- hexagonal Zr5Si3H (No. 193): r2SCAN density 5.76 g/cm³, cohesive energy 5.82 eV/atom, states at Fermi level 0.457 per eV per atom
- cubic Tl3NaF6 (No. 225): r2SCAN density 7.38 g/cm³, energy above competing phases -14 meV/atom, cohesive energy 3.47 eV/atom